[DFT (LDA)] AlN₂Y (space group R3̄m, No. 166): elastic Debye temperature = 652.1 K